compound	space group	system	functional	remark	defect formation enthalpy ΔH_f [eV]
Cu1 Mg2 Y2	C2/c, no. 15	neutral V(Mg) defect, 30-site supercell, all Δμ = 0 relative to the elemental phases	r²SCAN+SOC	doubtful: it includes the strain energy of another functional's geometry	1.33
As2 Ga7 P4 Sb1	Cm, no. 8	neutral V(Ga) defect (site 7 of 7), 42-site supercell, all Δμ = 0 relative to the elemental phases	PET-OMat-S+D3(BJ) (machine-learned potential)	-	4.05
Ge4 Mo1 Ti1	C2/m, no. 12	neutral V(Mo) defect, 36-site supercell, all Δμ = 0 relative to the elemental phases	PBEsol	-	2.96
As4 In7 P1 Sb2	P1, no. 1	neutral P(As) defect (site 4 of 4), 28-site supercell, all Δμ = 0 relative to the elemental phases	r2SCAN	-	0.11
C1 Cr4 N3 Nb4	Amm2, no. 38	neutral C(i) defect, 24-site supercell, all Δμ = 0 relative to the elemental phases	HSE06	doubtful: it includes the strain energy of another functional's geometry	0.92
AgIn	P6/mmm	neutral Ag-on-In antisite (site 1 of 2), 36-atom cell, In-rich	r2SCAN	-	0.44
SrRuZnP	P4/nmm	neutral Ru vacancy, 32-atom cell, from the pure elements	HSE06	doubtful: it includes the strain energy of another functional's geometry	2.64
Cd3 Hg2 Te5	Cm, no. 8	neutral Cd(Hg) defect, 30-site supercell, all Δμ = 0 relative to the elemental phases	r²SCAN+D3(BJ)+SOC	doubtful: it includes the strain energy of another functional's geometry	-0.64
Co2 Cu2 Ni3	I4mm, no. 107	neutral Ni(Cu) defect (next to 8 Cu and 4 Ni), 35-site supercell, all Δμ = 0 relative to the elemental phases	PBEsol	-	0.06
Fe1 Ga1 Mn2	P4/mmm, no. 123	neutral Mn(Ga) defect, 32-site supercell, all Δμ = 0 relative to the elemental phases	SevenNet-l3i5 (machine-learned potential)	-	0.93
Al3 Ga1 Sb4	Pmm2, no. 25	neutral V(Al) defect (site 1 of 2), 32-site supercell, all Δμ = 0 relative to the elemental phases	r2SCAN	-	3.04
Ge5 Sn2	P-1, no. 2	neutral V(Sn) defect (next to 2 Ge and 2 Sn), 28-atom simulation cell, Sn-rich chemical potentials	r²SCAN+SOC	doubtful: it includes the strain energy of another functional's geometry	2.01
F1 K1 Nb2 O6 Sr1	Immm, no. 71	neutral V(O) defect (site 2 of 4), 44-site supercell, all Δμ = 0 relative to the elemental phases	SevenNet-0 (machine-learned potential)	-	5.21
I2 Zr1	-	neutral V(I) defect (site 2 of 2) in a sheet, 36-atom simulation cell, I-rich chemical potentials	LDA	doubtful: it includes the strain energy of another functional's geometry	3.96
Cd1 Hg1 Se1 Te1	P3m1, no. 156	neutral Te(Cd) defect (next to 4 Se), 32-site supercell, all Δμ = 0 relative to the elemental phases	LDA	doubtful: it includes the strain energy of another functional's geometry	1.93
Al3 B1 N2 P2	P3m1, no. 156	neutral O(i) defect, 32-site supercell, all Δμ = 0 relative to the elemental phases	MACE-MPA-0 (machine-learned potential)	-	-2.15
C2 Cu1 N1 Zr4	R-3m, no. 166	neutral V(Cu) defect, 32-site supercell, all Δμ = 0 relative to the elemental phases	r²SCAN+D3(BJ)-ATM	-	0.71
RbMg4Sb3	R-3m	neutral Mg vacancy (3-fold site), 32-atom cell, from the pure elements	PBEsol	-	2.39
HgC4N2H4Br2	C2/m	neutral Br vacancy, 26-atom cell, from the pure elements	vdW-DF-cx	doubtful: it includes the strain energy of another functional's geometry	2.29
Ge6 Lu4 Rh7	Im-3m, no. 229	neutral V(Rh) defect (6-fold site), 34-site supercell, all Δμ = 0 relative to the elemental phases	PBEsol	-	3.53
Cd3 Hg1 S7 Zn3	R3m, no. 160	neutral V(Zn) defect (site 3 of 3), 42-site supercell, all Δμ = 0 relative to the elemental phases	r²SCAN+D3(BJ)-ATM	doubtful: it includes the strain energy of another functional's geometry	4.54
Cu2 O5 Sc2 Se2 Sr3	I4/mmm, no. 139	neutral V(Cu) defect, 28-site supercell, all Δμ = 0 relative to the elemental phases	SevenNet-l3i5 (machine-learned potential)	-	-0.19
Sc3CuO	Cmcm	neutral Cu vacancy, 30-atom cell, from the pure elements	HSE06	doubtful: it includes the strain energy of another functional's geometry	1.27
Ba2Sr3Ga5Sn	P-6m2	neutral H interstitial, 33-atom cell, from the pure elements	PBEsol	-	-0.05
N6 Nb1 Ti3 Zr2	Pmm2, no. 25	neutral V(N) defect (site 4 of 6), 48-site supercell, all Δμ = 0 relative to the elemental phases	PBEsol	-	2.73
Ag1 Au4 Pt1	Cmmm, no. 65	neutral Au(Ag) defect, 36-site supercell, all Δμ = 0 relative to the elemental phases	r²SCAN+SOC	doubtful: it includes the strain energy of another functional's geometry	0.18
MgCu3Zn9	P-1	neutral Cu vacancy (next to 2 Cu and 8 Zn), 26-atom cell, from the pure elements	HSE06	doubtful: it includes the strain energy of another functional's geometry	0.51
Ba2 La2 Ni1 O12 Te2	R-3, no. 148	neutral La(Te) defect, 38-site supercell, all Δμ = 0 relative to the elemental phases	PBEsol	-	-0.56
LiSr4Fe3O12	Im-3m	neutral Sr vacancy, 40-atom cell, from the pure elements	r2SCAN	-	10.03
Al1 Ga4 In1 Sb6	Cm, no. 8	neutral V(Sb) defect (site 1 of 4), 36-site supercell, all Δμ = 0 relative to the elemental phases	r2SCAN	doubtful	2.72
As2 In7 P5	P1, no. 1	neutral V(In) defect (site 5 of 7), 28-site supercell, all Δμ = 0 relative to the elemental phases	HSE06	doubtful: it includes the strain energy of another functional's geometry	4.94
Au1 Nb6 Ni1	Pm-3, no. 200	neutral V(Nb) defect, 32-site supercell, all Δμ = 0 relative to the elemental phases	r2SCAN	-	2.16